First-principles data

Sn-substituted rutile TiO2 (1 Sn_Ti per 8-f.u. cell) ((101)-oriented film, in-plane lattice fixed to that of MoO2, space group P1, axes as in undistorted rutile) was studied in DFT-PBEsol (remark: not checked against measurements; for one orientation of the dopants; undoped rutile TiO2 comes out much too soft; includes local shifts around the defects), where its site-averaged Ti polar displacement δ_a equals 0.026 Å, its average Ti polar off-centering along b equals 0.031 Å and its site-averaged Ti polar displacement δ_c equals 0.004 Å.
Within r²SCAN+rVV10, perovskite SrTiO3 with 1 Sr replaced by Ba in a supercell of 4 formula units ((001) film at +3% biaxial strain, space group Pmm2, pseudocubic axes a ≤ b) (remark: not checked against measurements; for one orientation of the dopants; its symmetry isn't settled; omits the quantum motion that keeps real SrTiO3 non-polar; includes local shifts around the defects) is found to have a site-averaged Ti polar displacement δ_a of 0.153 Å, an average Ti polar off-centering along b of 0.153 Å and a site-averaged Ti polar displacement δ_c of 0.000 Å.
perovskite SrTiO3 with 4 Sr replaced by Ba in a supercell of 8 formula units (one quasi-random cell, (110) film at +2% biaxial strain, space group Cc, pseudocubic axes a ≤ b) was studied in DFT (LDA) (remark: not checked against measurements; for one orientation of the dopants; omits the quantum motion that keeps real SrTiO3 non-polar; includes local shifts around the defects), where its site-averaged Ti polar displacement δ_a equals 0.062 Å, its average Ti polar off-centering along b equals 0.062 Å and its site-averaged Ti polar displacement δ_c equals 0.125 Å.
the perovskite compound PbTiO3 (SG P4mm, σ_ij = 0, pseudocubic a ≤ b ≤ c) was studied in DFT-PBEsol (remark: not checked against measurements; functionals give different forms of the perovskite cell), where its site-averaged Ti polar displacement δ_a equals 0.000 Å, its average Ti polar off-centering along b equals 0.000 Å and its site-averaged Ti polar displacement δ_c equals 0.376 Å.
Within DFT (LDA), a rutile TiO2 supercell (8 formula units) with 1 Zn and 2 Sb substituting for Ti atoms (zero-stress geometry, most favorable configuration found, SG Imm2, directions from the ideal rutile cell, a ≤ b) (remark: not checked against measurements; undoped rutile TiO2 comes out much too soft; includes local shifts around the defects) is found to have a site-averaged Ti polar displacement δ_a of 0.000 Å, an average Ti polar off-centering along b of 0.000 Å and a site-averaged Ti polar displacement δ_c of 0.032 Å.
Within DFT-PBEsol, the perovskite compound SrTiO3 ((110) film at -2% biaxial strain, space group Imm2, pseudocubic axes a ≤ b) (remark: not checked against measurements; functionals disagree on whether it's polar; omits the quantum motion that keeps real SrTiO3 non-polar) is found to have a site-averaged Ti polar displacement δ_a of 0.034 Å, an average Ti polar off-centering along b of 0.035 Å and a site-averaged Ti polar displacement δ_c of 0.000 Å.
rutile TiO2 with 1 Sc for Ti and 1 Ta for Ti in 16 formula units (lowest arrangement found, stress-free, space group Fmm2, the ideal rutile cell's axes a ≤ b) was studied in DFT-PBEsol (remark: not checked against measurements; functionals disagree on how polar it is; undoped rutile TiO2 comes out much too soft; includes local shifts around the defects), where its site-averaged Ti polar displacement δ_a equals 0.000 Å, its average Ti polar off-centering along b equals 0.000 Å and its site-averaged Ti polar displacement δ_c equals 0.056 Å.
Within DFT-PBEsol, perovskite SrTiO3 with 1 Ti replaced by Zr in a supercell of 4 formula units (epitaxial (001) film, -2% in-plane biaxial strain, P4 symmetry, axes a_pc ≤ b_pc) (remark: not checked against measurements; for one orientation of the dopants; omits the quantum motion that keeps real SrTiO3 non-polar; includes local shifts around the defects) is found to have a site-averaged Ti polar displacement δ_a of 0.000 Å, an average Ti polar off-centering along b of 0.000 Å and a site-averaged Ti polar displacement δ_c of 0.109 Å.
a rutile TiO2 supercell (16 formula units) with 1 N and 1 F substituting for O atoms (lowest arrangement found, stress-free, space group Fmm2, the ideal rutile cell's axes a ≤ b) was studied in DFT-PBEsol (remark: not checked against measurements; functionals disagree on how polar it is; undoped rutile TiO2 comes out much too soft; includes local shifts around the defects), where its site-averaged Ti polar displacement δ_a equals 0.032 Å, its average Ti polar off-centering along b equals 0.032 Å and its site-averaged Ti polar displacement δ_c equals 0.000 Å.
anatase TiO2 co-doped with 1 Zn and 2 Ta on Ti sites per 8 formula units (lowest in energy of the configurations sampled, Cm structure relaxed to zero stress, undistorted anatase axes a ≤ b) was studied in DFT-PBEsol (remark: not checked against measurements; includes local shifts around the defects), where its site-averaged Ti polar displacement δ_a equals 0.000 Å, its average Ti polar off-centering along b equals 0.014 Å and its site-averaged Ti polar displacement δ_c equals 0.023 Å.
rutile TiO2 with 1 Al for Ti and 1 interstitial H in 8 formula units (lowest arrangement found, (101) film clamped to the lattice of MoO2, space group P1, the ideal rutile cell's axes) was studied in DFT-PBEsol (remark: not checked against measurements; for one orientation of the dopants; undoped rutile TiO2 comes out much too soft; includes local shifts around the defects), where its site-averaged Ti polar displacement δ_a equals 0.009 Å, its average Ti polar off-centering along b equals 0.125 Å and its site-averaged Ti polar displacement δ_c equals 0.049 Å.
Within DFT (LDA), perovskite SrTiO3 with 1 Hf for Ti in 4 formula units ((001) film clamped to the lattice of SrMoO3, space group P1, pseudocubic axes a ≤ b) (remark: not checked against measurements; for one orientation of the dopants; omits the quantum motion that keeps real SrTiO3 non-polar; includes local shifts around the defects) is found to have a site-averaged Ti polar displacement δ_a of 0.058 Å, an average Ti polar off-centering along b of 0.054 Å and a site-averaged Ti polar displacement δ_c of 0.064 Å.
a SrTiO3–LaScO3 perovskite superlattice with (111) orientation (1 and 1 cation planes in turn, stress-free, space group Pc, pseudocubic axes a ≤ b ≤ c) was studied in DFT (LDA) (remark: not checked against measurements; omits the quantum motion that keeps real SrTiO3 non-polar), where its site-averaged Ti polar displacement δ_a equals 0.010 Å, its average Ti polar off-centering along b equals 0.006 Å and its site-averaged Ti polar displacement δ_c equals 0.006 Å.
Within DFT-PBEsol, Pb-alloyed RP Sr2TiO4 (1 Sr → Pb per 4 f.u.) (stress-free, space group Cm, the ideal Ruddlesden-Popper cell's axes a ≤ b) (remark: not checked against measurements; includes local shifts around the defects) is found to have a site-averaged Ti polar displacement δ_a of 0.000 Å, an average Ti polar off-centering along b of 0.024 Å and a site-averaged Ti polar displacement δ_c of 0.003 Å.
Within DFT-PBEsol, perovskite CaTiO3 with 1 Y for Ti and 1 Nb for Ti in 8 formula units (lowest arrangement found, stress-free, space group P1, pseudocubic axes a ≤ b ≤ c) (remark: not checked against measurements; includes local shifts around the defects) is found to have a site-averaged Ti polar displacement δ_a of 0.040 Å, an average Ti polar off-centering along b of 0.015 Å and a site-averaged Ti polar displacement δ_c of 0.014 Å.
Within DFT-PBEsol, perovskite SrTiO3 with 1 Mg and 2 Nb both substituting for Ti per 8 formula units (lowest-energy configuration found, zero stress, space group P1, pseudocubic axes with a ≤ b ≤ c) (remark: not checked against measurements; its symmetry isn't settled; omits the quantum motion that keeps real SrTiO3 non-polar; includes local shifts around the defects) is found to have a site-averaged Ti polar displacement δ_a of 0.026 Å, an average Ti polar off-centering along b of 0.035 Å and a site-averaged Ti polar displacement δ_c of 0.052 Å.